Simulation summary

Crystal, Symmetry, Case, Method, Remark, Result
H-terminated Ge(001)-(2×1), -, "reaction PH3(g) + H* → PH2* + H2(g) (exchange with a surface group; the two bonds swap partners) at a surface Ge atom, 2.56 nm² surface cell", rev-vdW-DF2//r2SCAN+rVV10, not checked against measurements, "activation energy from the adsorbed state 1.92 eV; transition state energy with respect to the isolated reactants 1.72 eV; barrier for the back reaction of the adsorbed products 2.11 eV; ΔE‡_overall, largest rise from any state to a subsequent one, desorption step included 1.92 eV"
amorphous In-Ga-Zn oxide (In:Ga:Zn = 2:1:2), -, "O atom (bonded to 3 In and 1 Zn; to 2 In and 2 Zn without the defect; 2.89 Å from the defect) at an O vacancy (charge +2; the missing O was bonded to 1 In and 3 Zn; nearest metals Zn at 1.8 Å, Zn at 2.7 Å, In at 3.1 Å, Zn at 3.5 Å and Ga at 3.6 Å)", r²SCAN, "not checked against measurements; a learned potential made the glass; includes a lasting rearrangement of the glass; without the cell's charged background, about 0.2 eV higher per unit of positive charge; with the core hole its sign may differ", "ΔE_B(O 1s, initial state) with respect to the pristine-film O average 0.07 eV; defect-induced initial-state shift in the O 1s binding energy of the same atom -0.12 eV"
amorphous In₂O₃, -, "In atom (bonded to 6 O; 2.71 Å from the defect) at interstitial H (charge +1; as a hydroxyl; nearest metals In at 2.7 Å, In at 2.7 Å, In at 2.8 Å, In at 3.1 Å and In at 3.3 Å)", HSE06 on r2SCAN geometries, "such values missed their lab check, which had only other elements; a learned potential made the glass; includes a lasting rearrangement of the glass", nuclear quadrupole interaction constant C_Q(¹¹⁵In) -126 MHz
bare W(110), -, "(cyclopentadienyl)tris(dimethylamido)hafnium adsorbed on a full inhibitor layer of aniline (bound by aniline → C6H6N* + ½ H2; 2.0 per nm²), less one molecule per cell,, 1.48 nm² cell", r2SCAN+rVV10, not checked against measurements, "energy of molecular adsorption, with negative values meaning bound -2.24 eV"
CH₃CHCl⁺ + H + 2e⁻ channel in electron ionization of gaseous C₂H₅Cl, -, parent molecule: chloroethane, CCSD(T)//ωB97X-D3(BJ), -, 0 K thermochemical threshold energy 11.98 eV
wurtzite AlN, -, "(0001) film at +3% biaxial strain, uniform polarization reversal through the layered hexagonal structure", r2SCAN+rVV10, -, P_sp (half the switching charge along c) 121.0 μC/cm²; average anion displacement relative to the cations 1.072 Å; Z* of an anion averaged over its travel -3.04 e
gas-phase dissociation SiMe2(NHMe)⁺ → SiMe(NHMe) + CH3⁺, -, -, ωB97M-V//ωB97X-D3(BJ), not checked against measurements, fragmentation energy at 0 K 6.25 eV
MgF₂⁺ → MgF⁺ + F (gas phase), -, -, ωB97M-V//ωB97X-D3(BJ), "not checked against measurements; unsure, as CCSD(T) disagrees", fragmentation energy at 0 K 1.13 eV
bare non-crystalline InGaZnO₄, -, "surface Ga atom (bonded to 3 O, and to C of the adsorbate; 1.2 Å below the adsorbate-free surface's top heavy atom) beside reacted CF2 (split into CF (on Ga and O) and F (on Ga and Zn)), at a coverage of 0.86/nm²", PBEsol ΔSCF on r2SCAN+rVV10 geometries, "its lab check passed, but had no case like this; one small patch, and a learned potential made the glass; its calibration, in a metal, may not carry over; other products may be lower", Ga 2p3/2 core-electron binding energy (CEBE) from the adsorbate-free substrate's vacuum level on a scale anchored to one measured line 1123.80 eV
"1,3-dimethylimidazol-2-ylidene adsorbed on Si(100)-(2×1), with one H on each dimer atom", -, "molecular adsorbate, areal density 0.85 nm⁻²", ωB97M-V//r2SCAN+rVV10, not checked against measurements, "energy of adsorption, negative when adsorption is favorable -0.53 eV"
titanium mononitride, "Fm3̄m, #225", "free-standing wire, 0.57 nm across and running along [110],, periodic Ti₄N₄ cell of 8 atoms, current parallel to the wire, at 300 K", r²SCAN, "not checked against measurements; magnetic here, unlike the bulk, perhaps spuriously", Sharvin conductance 1.92 G₀; area-normalized ballistic conductance 0.585 ×10¹⁵ S/m²; area-normalized ballistic conductance relative to bulk 0.466; fraction of bulk conductivity at the same constant scattering time 0.187; proportion of the ballistic conductance G_bal in the spin channel with the higher transmission 50 %
amorphous Ga-Zn mixed oxide with a molar Ga-to-Zn ratio of 1:1, -, "Zn atom (bonded to 4 O; 3.69 Å from the defect) at an O vacancy holding one H (charge +1; as H on metal; the missing O was bonded to 3 Ga; nearest metals Ga at 1.7 Å, Ga at 2.0 Å, Ga at 2.7 Å, Zn at 3.2 Å and Zn at 3.2 Å)", HSE06 on r2SCAN geometries, such values missed their lab check; a learned potential made the glass, C_Q(⁶⁷Zn) 15.6 MHz
cyclo[CH2CH2CH2CH2CH2] adsorbed on Ni-terminated δ-Ni2Si(100) (axes b < a < c), -, -, optB88-vdW//rev-vdW-DF2, the same calculation in rev-vdW-DF2 missed its lab check, E_ad (negative = bound) -0.76 eV; ΔE_form (ref. CH₄(g) and H₂(g)) 2.71 eV
a-InGaZnO (In:Ga:Zn = 1:1:2), -, "Ga atom (bonded to 4 O; 3.71 Å from the defect) at interstitial H (charge -1; as H on metal; nearest metals Zn at 1.5 Å, In at 2.0 Å, In at 3.3 Å, Zn at 3.6 Å and In at 3.7 Å)", r²SCAN, "not checked against measurements; a learned potential made the glass; usually not the lowest form at this charge; includes a lasting rearrangement of the glass; without the cell's charged background, about 0.2 eV higher per unit of positive charge; with the core hole its sign may differ", "ΔE_B(Ga 1s, initial state) with respect to the pristine-film Ga average 0.17 eV; defect-induced initial-state shift in the Ga 1s binding energy of the same atom -0.14 eV"
free pair of neutral boron and fluorine atoms, -, "zero of energy at infinitely separated atoms, lowest electronic state obtained", scalar-relativistic Hartree-Fock, not checked against measurements, pair interaction energy at an interatomic distance of 0.25 Å 703.8 eV; pair interaction energy at an interatomic distance of 0.3 Å 481.3 eV; pair interaction energy at an interatomic distance of 0.35 Å 349.4 eV; pair interaction energy at an interatomic distance of 0.4 Å 262.5 eV; pair interaction energy at an interatomic distance of 0.45 Å 195.9 eV; pair interaction energy at an interatomic distance of 0.5 Å 142.0 eV
a-Al₂SiO₅, -, "reaction Al-O + H2O → Al-OH + H-O of one molecule with one Al-O bond, at the bond giving the lowest saddle point located", rev-vdW-DF2 on r2SCAN+rVV10 geometries, "barely checked against measurements; a learned potential made the glass; probably about 0.2 eV too low, to judge by coupled cluster on molecules; the search is unsure in glasses with a metal; a higher saddle may lie on the way", E_act with respect to the molecule's most favorable state next to the bond 0.64 eV
CuAu-I ordered InGaAs₂, -, "Cl hopping between interstitial positions, an ordered alloy, path: the lowest for long-range travel within one plane, charge +1", GGA-PBEsol, a rival form or path lies close; not checked against measurements, "migration volume (positive if pressure raises the barrier) -0.3 Å³; slope of migration energy vs. tensile biaxial strain in the (001) plane -49 meV/%; lowest slope of migration energy versus tensile strain among orientations, uniaxial stress along [100] (tetragonal axes) -91 meV/%; largest (most positive) strain coefficient of the migration barrier over all orientations, uniaxial tension along tetragonal [100] 46 meV/%"
CO⁺ + Pt dissociation channel of gaseous Pt(CO)⁺, -, -, ωB97M-V//ωB97X-D3(BJ), "not checked against measurements; includes a large, rough spin-orbit shift; unsure, as CCSD(T) disagrees; a ground state's spin is unsure", fragmentation energy at 0 K 7.86 eV
CaNi₂Ge₂, "I4/mmm, #139", "(001) single crystal, in-plane transport perpendicular to [100], fully diffuse surface scattering (p = 0)", r2SCAN + a Boltzmann size-effect model, not checked against measurements; its bulk resistivity comes from a calculation that missed its lab check, "line resistivity at 295 K (5 nm CD, aspect ratio 1) 36.9 μΩ cm; line resistivity at 295 K (10 nm CD, aspect ratio 1) 28.1 μΩ cm; line resistivity at 295 K (20 nm CD, aspect ratio 1) 23.6 μΩ cm"
wurtzite GaN co-doped with Mg (8.33% of cation sites) and Ti (8.33% of cation sites), -, "fully relaxed, single Ga₄₀Mg₄Ti₄N₄₈ SQS", GGA-PBEsol, the same calculation in HSE06 missed its lab check, calculated energy gap (counting any defect levels) 1.80 eV
B-doped wurtzite GaN with B on 4.17% of cation sites, -, "(0001) film, in-plane biaxial strain 0%, a single quasi-random Ga₄₆B₂N₄₈ configuration", GGA-PBEsol, not checked against measurements, static k value perpendicular to the c-axis at fixed strain 10.20; static relative permittivity ε_r along c at constant strain 11.25
monoclinic HfO2, P21/c, In on Hf's site, HSE06, a charge may not be stable; not checked against measurements, highest thermodynamically stable charge state 2 e
a-Al₂O₃ (7.2 OH/nm²), -, "reaction O-H* + benzaldehyde → O-(benzaldehyde·H)*, 1.11 nm² supercell, gas pressure 10 Pa", transition-state theory on HSE06-D3(BJ)//r2SCAN+rVV10, r2SCAN+rVV10 missed its lab check on sticking probabilities; a higher saddle may lie on the way; no saddle was found; one patch of a glass that a learned potential made; other bonds change too; the path is probably at a poor site; the slab has a lower form, "log10 of the forward rate per site in s⁻¹ at 250 °C, ignoring the reverse reaction 4.3"
"Hf₀.₅Zr₀.₅O₂ with the monoclinic P21/c structure, Sc acceptors on 12.5% of the cation sublattice, O-site vacancies (3.12%) providing charge compensation", -, "lattice-matched to the polar phase's (111) plane under +2% biaxial strain, own minimum-energy orientation, cation disorder from a single Hf₁₄Zr₁₄Sc₄O₆₂ SQS", GGA-PBEsol, not checked against measurements, "one third of the trace of the static dielectric tensor at fixed strain 20.1; static κ normal to the film at fixed strain, with the long axis about 55° and the 2-fold axis about 55° off the film normal and the normal in the obtuse angle 21.1; tr(ε_∞)/3 5.18; ε_min^S (static, smallest principal value) 17.3; intermediate principal component of the static permittivity tensor (clamped) 21.4; largest eigenvalue of the static dielectric tensor at fixed strain 21.6"
MoO₂Br adsorbed on the Si-terminated (112) surface of tetragonal MoSi₂, -, -, r2SCAN+rVV10//rev-vdW-DF2, the same calculation in rev-vdW-DF2 missed its lab check; the surface itself rearranges, "E_ad (negative = bound) -5.29 eV; energy of formation from Mo(s), HBr(g), H₂O(g) and H₂(g) -3.42 eV"
aqueous cleavage of the Si-O bond of Si(OH)2-O in the ring Si(OH)2O(SiH2O) (a cluster model of strained SiO2) by HF with H3O⁺, -, "3 additional explicit water molecules, 1 M preassociated etchant, alternative associative pathway, not the lowest path found", LC-ωPBE-D3(BJ)/SMD//B3LYP-D4, this method missed its lab check; a structure keeps a stray imaginary mode, Gibbs energy of activation at 25 °C taken as the largest increase from the reactants or any preceding minimum 40.3 kJ mol⁻¹
CCHCHCH(O)CC on Mo(321), -, -, RPBE//rev-vdW-DF2, the same calculation in rev-vdW-DF2 missed its lab check, E_f [CH₄(g)/H₂O(g)/H₂(g) reference] 7.05 eV
"silanol-terminated SiO₂ (α-cristobalite, (101) face) with 4.9 single ≡Si–OH sites per nm²", -, "C atom (in a molecule with no bond to the surface; bonded to 3 H and Si; one of 2 alike) of intact adsorbed SiMe2(NMe2)2, at a coverage of 0.61/nm²", r2SCAN+rVV10, -, interatomic distance between bonded C and H atoms 1.09 Å; interatomic distance between bonded C and Si atoms 1.86 Å; z coordinate relative to the highest non-hydrogen atom of the slab without adsorbate 3.4 Å
hydrogenated a-SiCN containing 39 atom % H (Si₃₆N₂₂C₂₈H₅₄ supercell), -, "reaction Si-C + H2 → Si-H + H-C of one molecule with one Si-C bond, scission of one typical 1.92 Å bond, first shell of attacked Si: 2 N + 2 C, of departing C: 4 Si, Si–C–Si angles involving this bond 98°, 106° and 108°", rev-vdW-DF2 on r2SCAN+rVV10 geometries, the same calculation in r2SCAN+rVV10 missed its lab check on reaction energies; the glass is a bond-switching model, E(product) − E(empty glass) − E(free molecule) 1.32 eV
amorphous In-Zn oxide (In:Zn = 1:1), -, "O atom (bonded to 2 In and 2 Zn at 1.97 to 2.09 Å), defect-free, quenched sample 2", r2SCAN with semicore states, such values missed their lab check; a learned potential made the glass, ¹⁷O C_Q -1.23 MHz
Cu₂O(100) with 5.6×10¹⁴ cm⁻² bridging OH (copper native oxide model), -, "inhibitor layer of 3-hexyne (bound by hexyne + H* → C6H11*), 1.43 nm² surface unit cell, packing density 0.7 molecules/nm²", r2SCAN+rVV10, this layer may not form, HOMO level of the slab relative to vacuum -4.09 eV; conduction band minimum of the slab relative to vacuum -2.94 eV
β-silicon nitride, -, "C_N defect, charge 0, spin 1/2, on the N site with 3 Si at a mean 1.73 Å, about C3h symmetry, nucleus: N with 3 Si at 1.73 Å, 5.79 Å from the atom with the most spin, mean of 2 alike", r2SCAN on HSE06 geometries, -, ¹⁴N NQCC -2.26 MHz; atomic spin population (Voronoi partitioning) 0.004 electrons